Simulation summary

DFT-PBEsol run on CSi5 [R32, no. 155], +0.5% biaxial strain in the (0001) plane finished: E_strained − E_unstrained = 0.690 meV atom⁻¹, ⟨σ_∥⟩ (tension positive) = 1.398 GPa